Computed values

BaHBr₂ (P2/m, #10) by DFT (r2SCAN) => energy of formation -2.00 eV/atom
Cs4HgP2 (R-3m) by SevenNet-l3i5 (machine-learned potential) => energy of formation -0.36 eV/atom
Ca2Cu2Ga (Immm), (100) surface, 8.5 Å film by BLYP (remark: doubtful) => density of states within about 0.2 eV of the Fermi level 0.518 states/eV per atom
AgAlS2 (P3m1), Ge substituting for Al, 25% Ge by hybrid DFT (HSE06) => theoretical gap between filled and empty levels 0.000 eV
Si₈Ge₃Sn₅ (P1, #1) by DFT (r2SCAN) => lattice constant a 4.126 Å, lattice constant b 9.223 Å, lattice constant c 10.89 Å
Co₂Ni₃Pd₃ (P2/m, #10) by DFT-LDA => net moment 0.79 μB/atom
RbZnInAs₂ (C2/m, #12) by DFT (r2SCAN) => mean electron mass 0.13 m_e
MoRu₂ (P3m1, #156), manganese atom occupying a molybdenum lattice site (site 2 of 4), Mn doping level: 8.33% by DFT (r2SCAN) => density of states within about 0.4 eV of the Fermi level 0.877 states/eV per atom
DyAgPb (P63mc) by DFT (PBEsol) (remark: doubtful) => density of states within about 0.2 eV of the Fermi level 2.361 states/eV per atom
NbCuSe₂ (P6₃mc, #186), (112̄0)-oriented surface, slab thickness = 3.5 Å by PBEsol+DMFT => largest lasting moment of a d shell in the paramagnet 0.675 μB, largest instantaneous moment of a d shell 1.787 μB, mass enhancement of the quasiparticles 1.644
Hf4VN4 (I4/m), (110) surface, 19.5 Å film by DFT (r2SCAN) => density of states within about 0.2 eV of the Fermi level 0.401 states/eV per atom
scandium monoselenide (Cmcm, #63) by OFR2 => density of states within about 0.4 eV of the Fermi level 0.522 states/eV per atom
LaRhIn₂ (Cmcm, #63), (001)-oriented surface, slab thickness = 15.8 Å by HISS (remark: doubtful: it includes the strain energy of another functional's geometry) => surface energy 1.28 J/m2
BaRuSbO6 (P312), neutral Cu interstitial, 27-atom cell, from the pure elements by WC (remark: doubtful: it includes the strain energy of another functional's geometry) => defect formation energy -0.11 eV
FePd₂Zn, film, in (110) orientation,, approximately 8 Å thick, with In on the outermost Zn sites by TM => theoretical band gap 0.00 eV
Y₂SSeH₂ (P3̄m1, #164), (112̄0)-oriented surface, slab thickness = 9.4 Å by HISS => theoretical band gap 3.25 eV
TiFe₂Al₅ (I4/mmm, #139) by hybrid DFT (HSE06) => density of states within about 0.4 eV of the Fermi level 0.276 states/eV per atom, spin polarisation near the Fermi level -10.17 %, largest spin moment on one atom 2.917 μB
Sc₃HfCo₄ (Pmmm, #47), neutral scandium vacancy (8-fold site), 32-site supercell by DFT (r2SCAN) => density of states within about 0.4 eV of the Fermi level 0.594 states/eV per atom, spin polarisation near the Fermi level -20.04 %, net spin moment of the cell 5.366 μB, largest spin moment on one atom 1.120 μB
Mg₇Sn (I4/mmm, #139) by DFT (PBEsol) => elastic constant C33 73.64 GPa, elastic constant C44 22.11 GPa, Poisson's ratio (Hill average) 0.261, longitudinal speed of sound in a polycrystal 5.165 km/s, transverse speed of sound in a polycrystal 2.938 km/s, elastic Debye temperature 344.8 K
Au4InSb (P2/c), Cd substituting for Au (site 1 of 2), 1 in 16 by PET-OMat-S (machine-learned potential) => substitution energy -0.08 eV
Co₆Zn₂CdSi₃ (Cmmm, #65) by HSE12 => density of states within about 0.4 eV of the Fermi level 0.265 states/eV per atom, energy of mixing from Co2ZnSi and Co2CdSi in the P4/mmm structure 23.81 meV/atom
MgCdSSe (Pmn21), (100) surface, 10.4 Å film by sX-LDA => theoretical smallest direct gap 2.791 eV
PtNi₃Si₂ (P4mm, #99), germanium atom occupying a silicon lattice site (next to 5 Ni and 4 Pt), 1 out of 8 by r²SCAN+SOC => density of states within about 0.4 eV of the Fermi level 0.240 states/eV per atom
Ga₂Al₄N₃P₃ (Cm, #8), iron atom occupying a gallium lattice site (4-fold site), 1 out of 4 by r²SCAN+rVV10 => substitution energy 1.33 eV